formula, symmetry, system, theory, remark, result
NaAgS, "P4/nmm, No. 129", -, DFT-HSE06, -, E_f -0.67 eV/atom
ScSbNi2O6, R3, -, r2SCAN+rVV10, not the ground state, net magnetization 0.40 μB/atom
Y2TeSe, R3m, +0.75% uniaxial strain along [11-20], BEEF-vdW, doubtful, average Fermi velocity 2.741 10⁵ m/s
Hf2ZrGa3, Cmmm, +2.25% biaxial strain in the (001) plane, HISS, -, calculated bandgap energy 0.00 eV
NaAuF4, I4/mcm, -, HSE03, -, calculated bandgap energy 3.95 eV
Pt2Pd2Mg, "Immm, No. 71", fixed Pt2Pd2Zn cell, r2SCAN+D3(BJ), -, DOS near EF (about ±0.2 eV) 0.846 states/eV per atom
NbVW2, Fm-3m, -, DFT-HSE06, -, DOS near EF (about ±0.2 eV) 0.670 states/eV per atom; average Fermi velocity 6.685 10⁵ m/s
cubic Na3Sb, -, -1% uniaxial strain parallel to [001], DFT-PBEsol, without LO-TO splitting, highest-frequency Γ mode without LO–TO splitting 171 1/cm
HfNb2Mo, "P4/mmm, No. 123", -, DFT-HSE06, -, frequency of the lowest Γ-point optical mode (negative values denote imaginary frequencies) 103.4 1/cm
Sc2PdSi2, P4/mbm, -, DFT-r2SCAN, -, DOS near EF (about ±0.2 eV) 0.532 states/eV per atom
Cs2PbBrI3, "Immm, No. 71", -, MGGAC, -, me* 0.24 m_0
LaPtAs, "I41md, No. 109", biaxially strained by +3% in the (110) plane, LDA+SOC, -, DOS near EF (about ±0.2 eV) 0.506 states/eV per atom